DFT results

[the Bethe-Salpeter equation (on r²SCAN's bands)] nitratine (sodium nitrate) [R-3c]: S1 exciton binding energy (BSE) = 4.570 eV, first bright exciton energy above S1 = 3122 meV, E(S1) − E(T1) = 429.9 meV
[the Bethe-Salpeter equation (on r²SCAN's bands)] SnBr2 [Pnma]: S1 exciton binding energy (BSE) = 0.289 eV, offset above S1 of the lowest singlet exciton that is not optically dark = 0.000 meV, E(S1) − E(T1) = 143.0 meV